Calculated properties

[r²SCAN] AlCu2Ni (space group F-43m, #216): average DOS within approximately ±0.2 eV of the Fermi level = 0.383 states/eV per atom, ⟨vF⟩ = 8.458 10⁵ m/s
[HISS] RhPtNiAl3 (space group P3m1), -4.5% biaxial strain in the (0001) plane, other dimensions held: average DOS within approximately ±0.2 eV of the Fermi level = 0.352 states/eV per atom
[HSE] B2Ga2NSr (space group I4/mmm, #139), pressure: 5 GPa: average DOS within approximately ±0.2 eV of the Fermi level = 0.164 states/eV per atom
[r²SCAN] MgSn3 (space group Pm-3m, #221) (remark: doubtful): average DOS within approximately ±0.2 eV of the Fermi level = 0.470 states/eV per atom, ⟨vF⟩ = 8.487 10⁵ m/s